Computed values

Formula	Space group	experiment	Functional	Result
Sr2PdPt2	Immm	-	PBEsol + SOC	highest phonon energy 25 meV
cubic silver phosphate	-	-	HSE06 + SOC	undoped carriers of each sign (900 K) 2.3e+15 per cm³
14H-silicon carbide	P3m1	SiC (phase not stated): zone-centre LO phonon = 969.66 cm⁻¹	DFT (r2SCAN)	highest polar longitudinal frequency 978 cm-1
CuTaS3	Pnma	-	DFT (r2SCAN)	strongest infrared line 167 cm-1; strongest infrared line's intensity 947 km/mol; total infrared intensity 1649 km/mol; highest polar longitudinal frequency 433 cm-1